Simulation summary

PBEsol gives the band of the skeletal bend at C bonded to three C and Ru (mixed with the symmetric Ru-C stretch of C bonded to three C and Ru; C-C stretch of CH3 bonded to C; the 2nd highest in wavenumber of 4 such; one mode per cell) at the reacting site after the step O-H* + Ru(EtCp)(dmpd) → O-Ru(dmpd)* + EtCpH (dmpd = 2,4-dimethylpentadienyl) on α-cristobalite SiO2(101) with a single-silanol density of 4.9 nm⁻² (1.6 nm² cell) (remark: such values missed their lab check in r2SCAN+rVV10; the product may have lower forms) an ω_harm of 600 cm⁻¹.
r2SCAN+rVV10 gives the band of the antisymmetric W-F stretch of F bonded to W (one mode per cell) at the reacting site before the step WF4* → WF3* + F* (earlier: WF6 dissociates at its bond to F, then the fragment gives F to the face) on adsorbate-free Ru(0001) (1.0 nm² cell) (remark: such values missed their lab check in r2SCAN+rVV10) an ω_harm of 671 cm⁻¹.
r2SCAN predicts that a pair made of a Fe-on-Ga substitution and a Be interstitial defect in wurtzite gallium(III) nitride (charge +2, Cs symmetry, local vibrational mode: the 3rd highest of 5, in a phonon gap) (remark: its lab check passed, but had no case like this) has a harmonic vibrational wavenumber of 483 cm⁻¹.
r2SCAN predicts that interstitial H in zinc-blende ZnS (space group F-43m) (charge +1, C3v symmetry, further mode above the host's phonon bands: the highest of 2, largest on an S with 4 Zn as neighbours) has a harmonic vibrational wavenumber of 370 cm⁻¹.
PBEsol gives the band of the bend of OH bonded to Hf and In (the higher in wavenumber of 2 such; one mode per cell) at the reacting site before the step O-HfCl3* + H2O → O-HfCl2(OH)* + HCl (earlier: HfCl4 binds at O-H and loses Cl as HCl) on amorphous InGaZnO4 with 6.9 OH per nm² (1.2 nm² cell) (remark: such values missed their lab check in r2SCAN+rVV10; one small patch, and a learned potential made the glass; other bonds also changed, which the equation doesn't show) an ω_harm of 1251 cm⁻¹.
r2SCAN+rVV10 predicts that the band of the O-H stretch of OH bonded to Al (the lower in wavenumber of 2 such; one mode per cell) at the reacting site before the step O-H* + HfCl4 → O-HfCl3* + HCl on Al2O3 (amorphous, surface OH: 7.2 nm⁻²) (1.1 nm² cell) (remark: such values missed their lab check in r2SCAN+rVV10; one small patch, and a learned potential made the glass; other bonds also changed, which the equation doesn't show) has an ω_harm of 3850 cm⁻¹, a fundamental frequency in the Morse oscillator model of 3665 cm⁻¹ and a harmonic wavenumber with deuterium substituted for hydrogen of 2803 cm⁻¹.
r2SCAN predicts that a pair made of a S-on-O substitution and a Ti-on-Hf substitution in monoclinic hafnium dioxide (charge +4, at a 3-fold site of O, C1 symmetry, local vibrational mode: the 2nd highest of 2, mainly a stretch of O-S) (remark: its lab check passed, but had no case like this; may lie within the host's longitudinal optical band) has a harmonic vibrational wavenumber of 859 cm⁻¹, a harmonic frequency with ³⁴S substituted for the defect's ³²S of 853 cm⁻¹ and a harmonic LVM frequency with one ¹⁶O located 1.60 Å from the defect S replaced by ¹⁸O of 831 cm⁻¹.
r2SCAN+rVV10 gives the band of the scissor of NH2 bonded to Hf (mixed with the scissor of NH2 bonded to Hf and Si; 3 modes per cell) at the reacting site before the step N-H* + N-Hf(NH2)3* → (N)2Hf(NH2)2* + NH3 (earlier: HfCl4 binds at N-H and loses Cl as HCl, then NH3 replaces the grafted group's Cl with NH2, releasing HCl (three times)) on β-Si3N4(0001) with 6.0 NH2 and 6.0 NH per nm² (1.5 nm² cell) (remark: such values missed their lab check in r2SCAN+rVV10) an intensity-weighted harmonic frequency ΣI_iω_i/ΣI_i of 1545 cm⁻¹ and a harmonic wavenumber with deuterium substituted for hydrogen of 1141 cm⁻¹.
r2SCAN gives a pair made of Si on the C site and a C-site vacancy in 4H-carborundum (space group P63mc, No. 186) (4H polytype, charge +1, C1 symmetry, local vibrational mode: the highest of 2, in a phonon gap) (remark: its lab check passed, but had no case like this) a harmonic vibrational wavenumber of 663 cm⁻¹ and a wavenumber ν̃ in the harmonic approximation (Si-30 replacing Si-28 on the defect's Si site) of 653 cm⁻¹.
PBEsol gives the band of the O-H stretch of OH bonded to Si (one mode per cell) at the reacting site after the step O-H* + O-MoO2Cl* → (O)2MoO2* + HCl (earlier: MoO2Cl2 binds at O-H and loses Cl as HCl) on (2×1)-reconstructed Si(100) surface with each dimer capped by one OH and one H and all OH on the same side of the row (1.2 nm² cell) (remark: the product may have lower forms) an ω_harm of 3695 cm⁻¹.
r2SCAN predicts that a pair made of a Si-on-La substitution and an O-site vacancy in hexagonal lanthanum(III) oxide (charge +1, at a 4-fold site of O, C1 but nearly Cs symmetry, local vibrational mode: the highest of 3) (remark: its lab check passed, but had no case like this) has a harmonic vibrational wavenumber of 696 cm⁻¹ and a wavenumber ν̃ in the harmonic approximation (Si-30 replacing Si-28 on the defect's Si site) of 687 cm⁻¹.
HSE06 at r2SCAN's lattice gives B on Al's site next to Y on Al's site in wurtzite AlN (space group P63mc) (charge 0, Cs symmetry, local vibrational mode: the 3rd highest of 3, mostly of atoms other than the defect's B, in a phonon gap) (remark: its lab check passed, but had no case like this) a harmonic vibrational wavenumber of 604 cm⁻¹.
PBEsol at r2SCAN's lattice predicts that a pair made of a N-on-As substitution and a S-on-As substitution in zinc-blende gallium(III) arsenide (space group F-43m, No. 216) (charge +1, Cs symmetry, local vibrational mode: the 3rd highest of 3) (remark: the cell may be too small) has an ω_harm (64-site cell, 1 k-point) of 420 cm⁻¹.
HSE06 at r2SCAN's lattice predicts that a pair made of a F self-interstitial and a H interstitial defect in calcium difluoride (CaF2) (space group Fm-3m, No. 225) (charge 0, C3v symmetry, local vibrational mode: the highest of 4, mainly a stretch of F-H) (remark: rough, as the stretch pulls hard on its neighbours) has a harmonic vibrational wavenumber of 2688 cm⁻¹.
rev-vdW-DF2 gives the band of the Ir-H stretch of IrH bonded to 9 Ir (one mode per cell) at the reacting site after the step GeH4 → GeH3* + H* on adsorbate-free Ir(111) (1.0 nm² cell) (remark: such values missed their lab check in r2SCAN+rVV10; the product may have lower forms) an ω_harm of 2131 cm⁻¹.
PBEsol predicts that the band of the bend of CH bonded to two C and Ru (mixed with the C-C stretch of CH bonded to two C and Ru; the 3rd highest in wavenumber of 6 such; 2 modes per cell) at the reacting site after the step RuCp2 → Ru(C5H5)* + C5H5* on adsorbate-free Ta(110) (1.2 nm² cell) (remark: such values missed their lab check in r2SCAN+rVV10; the product may have lower forms) has an intensity-weighted harmonic frequency ΣI_iω_i/ΣI_i of 1032 cm⁻¹.
rev-vdW-DF2 predicts that the band of the rock of CH3 bonded to N (the 3rd highest in wavenumber of 4 such; one mode per cell) at the reacting site before the step NMe2* → NMe* + CH3* (earlier: NMe2 is adsorbed alone) on adsorbate-free Mo(110) (1.1 nm² cell) (remark: such values missed their lab check in r2SCAN+rVV10) has an ω_harm of 1040 cm⁻¹.
r2SCAN gives O on As's site next to a vacancy of Al in zinc-blende AlAs (space group F-43m) (charge -2, C3v symmetry, local vibrational mode: the 4th highest of 4, 2-fold degenerate, in a phonon gap) (remark: its lab check passed, but had no case like this) a harmonic vibrational wavenumber of 241 cm⁻¹ and a harmonic vibrational frequency with ¹⁸O substituted for ¹⁶O at the defect O atom of 239 cm⁻¹.
HSE06 predicts that a pair made of a substitutional N impurity and a F interstitial defect in germanium-I (at the measured lattice, charge 0, C1 but nearly Cs symmetry, local vibrational mode: the 3rd highest of 4) (remark: the structure may be metastable in r2SCAN) has an ω_harm (64-site cell, 1 k-point) of 574 cm⁻¹.